intermetallic Hf5Fe2Cu (#123); r²SCAN; formation energy -0.1 eV per atom
lanthanum iron molybdenum oxide La2FeMoO6 (#14); HSE06; formation energy -2.7 eV per atom
lanthanum copper oxide La3CuO5 (#2); r²SCAN; formation energy -3.1 eV per atom
magnesium zirconium oxide MgZr2O5 (#14); r2SCAN+rVV10; formation energy -3.5 eV per atom
MgTaSbO6 (#60); r2SCAN+rVV10; formation energy -2.6 eV per atom
zinc hafnium oxide ZnHf2O5 (#14); r²SCAN; formation energy -3.2 eV per atom
barium scandium oxide BaSc2O4 (#227); GGA-PBEsol; formation energy -3.3 eV per atom
BaSrPb2Sn2 (P2/m); r²SCAN; formation energy -0.6 eV per atom
Na5Cd2InZr2O10 (#5); HSE06; formation energy -2.1 eV per atom
cobalt iridium boride Co2IrB (#62); r²SCAN; formation energy -0.1 eV per atom
gamma-Ca2SiO4 (Pnma); r²SCAN; formation energy -3.3 eV per atom; vs measured: formation enthalpy -539 kcal/mol (γ, single crystal, 298 K)
Sb2B3N3TeI (P321); r2SCAN+rVV10; formation energy -0.9 eV per atom